a single Cu adatom on Ru(0001) with Bi in a quarter of its top layer by RPBE (remark: the same calculation in r2SCAN+rVV10 missed its lab check on metal adatoms; the clean slab's structure differs between functionals; the added element's arrangement is assumed) -> adsorption energy relative to the free atom (negative = bound) -2.438 eV